First-principles data

We ran HSE06 (partly with r2SCAN force constants) + T-matrix and Boltzmann transport on Pd on In's site in bixbyite In2O3 [Ia-3] (S6-symmetric In site, charge +1, no free-carrier scattering, 1e20 defects/cm³) (remark: the same calculation in r2SCAN missed its lab check on dopants that give free carriers; the defect's scattering is probably a little low) and found that its lattice thermal conductivity (LTC) at T = 200 K is 20.3 W/m-K, its lattice thermal conductivity (LTC) at T = 400 K is 8.93 W/m-K and its lattice thermal conductivity (LTC) at T = 600 K is 6.04 W/m-K.
We ran optB86b-vdW on an antiparallel bilayer of ZrSe2 on GaSe in AbbA BaC stacking (sites lettered from the bottom, anions in capitals, strained to a common lattice) (remark: not checked against measurements) and found that its change in electrostatic potential from the bottom vacuum to the top vacuum is -38.9 mV, its frequency of the shearing vibration between rigid layers is 11.0 cm^-1 and its wavenumber of the rigid-layer breathing mode is 28.2 cm^-1.
When CH$_{2}$N* → HCN* + H* on the Si-terminated (10-11) surface of hexagonal MoSi$_{2}$ is calculated with RPBE//rev-vdW-DF2, the reaction barrier measured from the adsorbed reactant is 0.85 eV.
When the first transition state in the aqueous cleavage of the Si-O bond of Si(OSiH3)2(SiH3)-OSiH3 (a cluster model of silicon's native oxide) by water (3 further explicit waters, in pure water, associative path; at this point: Si-O forms and 2 H transfers) is calculated with B3LYP-D4/C-PCM, the Si–O distance to the leaving group is 1.701 Å, the abs(ν$_{imag}$) is 624 cm^-1, the interatomic distance r(Si-O) for the developing bond is 1.807 Å and the angle between the incoming and leaving groups at the reaction center is 88 degrees.
When a Si atom (bonded to 1 O at 1.71 Å and 2 Si at 2.45 Å; 0.0 Å from the defect's centre; at the Si/SiO2 interface at the channel's lower face) at a Si dangling bond (backed by two Si and one O) (charge -1; at the Si/SiO2 interface at the channel's lower face) in a stack of HfO$_{2}$ on Si(001) with a nitrided SiO$_{2}$ interfacial layer is calculated with r2SCAN ΔSCF on HSE06 geometries (remark: atoms' shifts narrowly missed their lab check; one small model of the interface; the frozen core made Si's shifts 12% too large in test molecules), the ΔE$_{B}$(Si 2p) referenced to the mean E$_{B}$ inside the Si without the defect is -0.35 eV.
We ran LDA on r2SCAN+rVV10 geometries on a free-standing (101) film of 6 cation layers cut from tetragonal (P42/nmc) HfO2 (indexed on a 3.6 × 3.6 × 5.2 Å cell, bare, doped with 1 Be for Hf and 1 O vacancy per 45 Å² cell, dopants in the second cation layer) (remark: the same calculation in r2SCAN+rVV10 missed its lab check; the doped film is only metastable; the doped film is only metastable with the dopants in the middle) and found that its segregation energy from the film's middle (negative if favorable) is -1.581 eV per Be.
When a Cl atom (bonded to Si, and to Hf of the surface; Cl-Si 2.32 Å, Cl-surface Hf 2.68 Å) of intact adsorbed Si(nPr)Cl3 on hydroxylated (-111) face of monoclinic-phase HfO$_{2}$ bearing 2.3 terminal and 2.3 bridging OH groups per square nanometer (adsorbed at an areal density of 0.76/nm²) is calculated with PBEsol ΔSCF on r2SCAN+rVV10 geometries (remark: its lab check passed, but had no case like this; at best metastable, as a reacted form is lower), the binding energy E$_{b}$ of the chlorine 2p3/2 level with respect to the vacuum level of the surface without adsorbates (calibrated to one measured line) is 203.92 eV.
We ran transition-state theory on HSE06-D3(BJ)//r2SCAN+rVV10 on the reaction [C11H19O2]* + Ru(EtCp)2 → EtCp* + [C11H19O2]Ru(EtCp) (Ru(EtCp)2 = bis(ethylcyclopentadienyl)ruthenium) at a full inhibitor layer of 2,2,6,6-tetramethyl-3,5-heptanedione (enol) (bound by Hthd + NH2* → C11H19O2* + NH3; 1.7 per nm²), less one molecule per cell, on a-Si$_{3}$N$_{4}$ with 4.3 NH$_{2}$/nm² and 4.3 NH/nm² (10 Pa gas pressure, 1.16 nm² cell) (remark: not checked against measurements; crowded by its periodic images; from a constrained structure, not a true saddle; its edge-sharing tetrahedra may be unusually reactive; one patch of a glass that a learned potential made; the final products' energy is unknown; the reference layer relaxed to a lower form; the slab has a lower form; with estimated vibrations) and found that its log10 of the site-normalized net reaction rate in s⁻¹ at 150 °C, with competing channels neglected is -81.2, its log10 of the site-normalized net reaction rate in s⁻¹ at 250 °C, with competing channels neglected is -65.9 and its log10 of the site-normalized net reaction rate in s⁻¹ at 350 °C, with competing channels neglected is -55.6.
We ran transition-state theory on rev-vdW-DF2 on r2SCAN+rVV10 geometries on one triplet O2 molecule in P-doped silica glass (PSG, atomic P/Si = 1/8, Si$_{32}$P$_{4}$O$_{74}$ supercell) (remark: not checked against measurements; the glass is a bond-switching model; the search can miss sites where the gas takes an electron or reacts; uncertain by an order of magnitude or more; a real film may be far more permeable) and found that its lg P at 25 °C (permeability P in mol/(m·s·Pa), dilute permeant, median over 5 cells) is -29.1, its lg P at 200 °C (permeability P in mol/(m·s·Pa), dilute permeant, median over 5 cells) is -24.0, its lg P at 400 °C (permeability P in mol/(m·s·Pa), dilute permeant, median over 5 cells) is -21.4 and its lg P at 900 °C (permeability P in mol/(m·s·Pa), dilute permeant, median over 5 cells) is -18.5.
We ran harmonic transition-state theory on optB88-vdW//rev-vdW-DF2 on SiClN(CH$_{3}$)$_{2}$* dissociation into SiN(CH$_{3}$)$_{2}$* and Cl* on the Si-terminated C49-TiSi$_{2}$(021) surface (a < c < b) (remark: the same calculation in rev-vdW-DF2 missed its lab check on barriers) and found that its log10(k$_{1}$/s⁻¹), forward step, T = 200 °C is 8.3, its log10(k$_{1}$/s⁻¹), forward step, T = 300 °C is 9.3, its log10(k$_{1}$/s⁻¹), forward step, T = 400 °C is 10.0 and its log₁₀(k_−1/s⁻¹), reverse step, per site with θ = 1 for each reacting adsorbate, T = 300 °C is 4.1.
When the gas-phase dissociative electron attachment e⁻ + SnCl2(OH) → SnCl2 + OH⁻ is calculated with CCSD(T)//ωB97X-D3(BJ) (remark: not checked against measurements), the reaction threshold energy from thermochemistry at 0 K is 0.06 eV.
When the gas-phase ion-pair formation e⁻ + IrCp(CO)(SMe2) → IrCp(CO)⁻ + Me2S⁺ + e⁻ is calculated with PBE0-D3(BJ)//ωB97X-D3(BJ) (remark: not checked against measurements), the reaction threshold energy from thermochemistry at 0 K is 9.08 eV.
We ran ωB97M-V//PBE0-D3(BJ) on the gas-phase reaction GeMe3(NEtMe) → GeHMe3 + MeN=CHMe (remark: not checked against measurements) and found that its reaction enthalpy ΔH$_{r}$ at T = 298 K is 83.2 kJ/mol, its reaction free energy at 298 K and 1 bar is 34 kJ/mol, its reaction free energy at 500 K and 1 bar is -1 kJ/mol and its reaction free energy at 700 K and 1 bar is -36 kJ/mol.
We ran HSE06 on r2SCAN geometries on an In atom (bonded to 6 O; 3.64 Å from the defect) at an O vacancy (charge +2; the missing O was bonded to 1 In and 2 Ga; nearest metals Ga at 2.1 Å, In at 2.2 Å, Ga at 2.4 Å, Zn at 3.0 Å and Ga at 3.0 Å) in amorphous InGaZnO4 (cooled at 270 K/ps) (remark: such values missed their lab check, which had only other elements; a learned potential made the glass; includes a lasting rearrangement of the glass) and found that its ¹¹⁵In nuclear quadrupole coupling constant (C_Q) is 199 MHz.
When filled skutterudite LaOs$_{4}$P$_{12}$ (r2SCAN lattice parameters and atomic positions) is calculated with DFT-r2SCAN, the G/A (ballistic) across (001) is 0.167 ×10¹⁵ S/m², the G/A (ballistic) across (110) is 0.173 ×10¹⁵ S/m² and the G/A (ballistic) across (111) is 0.177 ×10¹⁵ S/m².
When an O atom (bonded to 2 In and 2 Zn; 3.81 Å from the defect) at interstitial H (charge -1; as a hydroxyl; nearest metals Ga at 2.3 Å, In at 2.4 Å, Zn at 2.7 Å, In at 2.7 Å and Zn at 2.8 Å) in amorphous In-Ga-Zn oxide (In:Ga:Zn = 2:1:2) is calculated with LAK on r2SCAN geometries (remark: such values missed their lab check; a learned potential made the glass; it may ionize in a larger cell; metals trap two of the electrons, and in HSE06 such forms are almost never as stable as charge +1), the nuclear quadrupole coupling constant C_Q of ¹⁷O is 3.02 MHz.
We ran ωB97M-V//ωB97X-D3(BJ) on the gas-phase dissociative ionization e⁻ + CuCl(PF3) → CuCl⁺ + PF3 + 2 e⁻ (remark: not checked against measurements) and found that its reaction threshold energy from thermochemistry at 0 K is 11.50 eV.
We ran harmonic transition-state theory on RPBE//rev-vdW-DF2 on the reaction Sc(Me-amd)Cp2* → Sc(cyclo[CCHCHCHCH])(Me-amd)(Cp)* + H* on Al/Sc-terminated Al3Sc(111) (Me-amd: N,N'-dimethylacetamidinate) (remark: a lower path, on which other bonds change too, may exist) and found that its log₁₀(k_−1/s⁻¹), reverse step, per site with θ = 1 for each reacting adsorbate, T = 300 °C is 2.1 and its base-10 logarithm of the reactive sticking coefficient at 300 °C is -17.9.
When interstitial Cl in Rh [Fm-3m] is calculated with RPBE (remark: not checked against measurements), the ΔE$_{f}$ relative to the most stable Cl site is 2.26 eV.
We ran DFT-r2SCAN on K interstitial in a-Y$_{2}$O$_{3}$ (defect charge +1, ensemble average over cells) (remark: a learned potential made the glass) and found that its Bader charge of K at the highest-energy point of the migration path is 0.76 e, its transition-state total magnetic moment for migration is 0 μ_B, its d$_{min}$(K–X), X = any atom, migration saddle point is 2.32 Å and its network deformation energy of the glass in the activated state of the diffusion hop is 1.69 eV.
When one Co atom on a perfect, vacancy-free 1T-PtSe$_{2}$ ML sheet (freestanding) (adsorption configuration, supercell of 48 atoms excluding the adatom) is calculated with HSE06+rVV10 on r2SCAN+rVV10 geometries (remark: the spin state depends on the k-mesh), the HOMO energy referenced to vacuum at the atom-bearing face is -4.66 eV and the E$_{LUMO}$ − E$_{vac}$ (atom side) is -4.23 eV.
When a lone ruthenium adatom on a pseudomorphic Ir monolayer film on Cu(111) is calculated with r2SCAN+rVV10 (remark: not checked against measurements; a lower route may have been missed; functionals disagree on its spin; the added element's arrangement is assumed), the activation energy for adatom hopping along the easiest direction is 0.570 eV.
We ran rev-vdW-DF2 on cleavage of hydrogen from surface-bound CH$_{2}$CC, with CHCC and H both staying adsorbed, on RuAl(100) terminated by aluminum (remark: this method missed its lab check) and found that its reaction barrier measured from the adsorbed reactant is 1.36 eV.
We ran r2SCAN-D4//ωB97X-D3(BJ) on dissociative ionization of gas-phase GaCl$_{2}$(OH$_{2}$) by electron impact to give GaCl(OH$_{2}$)⁺ + Cl + 2e⁻ (remark: not checked against measurements) and found that its reaction threshold energy from thermochemistry at 0 K is 11.05 eV.
When Y on Si's site in zinc-blende SiGe [F-43m] (an ordered alloy, in its lowest form at each charge) is calculated with DFT-r2SCAN (remark: not checked against measurements), the relaxation volume at charge +1, Fermi level at the top of the valence band is 14.3 Å³, the defect relaxation volume in charge state +1 at E$_{F}$ = E$_{CBM}$ is 11.5 Å³, the (dE_f/dε_∥)_min over orientations, (001) biaxial strain, tension positive, q = +1, E$_{F}$ = E$_{VBM}$ is -164 meV/%, the largest (most positive) strain derivative of the formation energy among defect orientations, (001) biaxial tension, charge state +1, Fermi level at the valence band maximum is -64 meV/%, the lowest slope of formation energy vs. tensile strain among defect orientations, uniaxial stress along [110], charge +1, Fermi level at the valence band maximum is -107 meV/% and the max. dE_f/dε over orientations (uniaxial stress ∥ [110], tensile ε > 0, q = +1, E$_{F}$ = E$_{VBM}$) is -31 meV/%.
We ran scalar-relativistic r2SCAN on an isolated system of one neutral gallium atom and one neutral yttrium atom (zero of energy at infinitely separated atoms, lowest electronic state obtained) (remark: not checked against measurements) and found that its interatomic potential at 1.3 Å is 40.12 eV, its interatomic potential at 1.4 Å is 26.68 eV, its interatomic potential at 1.5 Å is 17.77 eV, its interatomic potential at 1.6 Å is 11.82 eV, its interatomic potential at 1.8 Å is 5.057 eV and its interatomic potential at 2 Å is 1.598 eV.
We ran r2SCAN + defect scattering theory on a Cr$_{\mathrm{Co}}$ center in CoSi$_{2}$ [Fm-3m] (remark: not checked against measurements; it's magnetic in only some functionals) and found that its dilute-limit defect resistivity per at.% is 11.0 μΩ cm per at.%.
We ran DFT-PBEsol on layered hexagonal (held flat) ZnO with Mg on 75% of the cation sites (stress-free, one quasi-random Mg36Zn12O48 cell) (remark: not checked against measurements) and found that its ΔE relative to wurtzite is -39.7 meV per formula unit.
When a Ga atom (bonded to 4 O and 1 H; to 5 O without the defect; 1.83 Å from the defect) at an O vacancy holding two H (charge +2; as one H on metal and a hydroxyl; the missing O was bonded to 3 Ga; nearest metals Ga at 1.6 Å, Ga at 2.0 Å, Ga at 2.3 Å, Zn at 3.1 Å and Ga at 3.2 Å) in gallium zinc oxide (amorphous, 2 Ga per 1 Zn) is calculated with DFT-r2SCAN (remark: not checked against measurements; a learned potential made the glass; without the cell's charged background, about 0.2 eV higher per unit of positive charge; with the core hole its sign may differ), the initial-state ΔBE(Ga 1s) vs. the Ga mean in the defect-free film is 0.87 eV and the initial-state chemical shift of the Ga 1s XPS binding energy from the same atom's defect-free value is 0.57 eV.
When the metal atom (of those within 4 Å) whose 1s level changes most at an O vacancy (charge +2) in amorphous InGaZnO_x (In/Ga/Zn molar ratio 2/1/3) is calculated with HSE06 ΔSCF on r2SCAN geometries (remark: not checked against measurements; a learned potential made the glass; without the cell's charged background, about 0.2 eV higher per unit of positive charge; some sites include a lasting rearrangement of the glass), the ΔE$_{B}$(Zn 2p) relative to the Zn average in the defect-free film (mean of 4 sites where the atom is Zn) is 0.76 eV, the minimum Zn 2p core-level binding-energy shift over 4 Zn sites (relative to the Zn mean in the defect-free film) is 0.15 eV and the maximum ΔE$_{B}$(Zn 2p) over 4 Zn-occupied sites, referenced to the mean for Zn in the defect-free film is 1.24 eV.
We ran B2GP-PLYP-D3(BJ)//ωB97X-D3(BJ) on the gas-phase dissociative ionization e⁻ + SnMe2F2 → SnMe2F⁺ + F + 2 e⁻ (remark: not checked against measurements) and found that its reaction threshold energy from thermochemistry at 0 K is 12.21 eV.
We ran PBEsol ΔSCF on r2SCAN+rVV10 geometries on a W atom (in F5W; bonded to 5 F, and to 2 W of the surface) of the adsorbed product of the step WF6 → WF5* + F* on pristine tungsten (110) substrate (adsorbed at an areal density of 0.88/nm²) (remark: not checked against measurements; the product may have lower forms; less sure for a transition metal in a compound) and found that its ΔE$_{B}$(W 4f7/2) relative to W bound to 6 F in WF$_{6}$(g), with the adsorbate-free work function φ added to the Fermi-referenced E$_{B}$ is -7.56 eV.